Computed values

| Crystal | Space group | Functional | CBM effective mass [m_e] |
|---|---|---|---|
| triclinic C8Br8O2Te2 | P-1 | TM | 8.90 |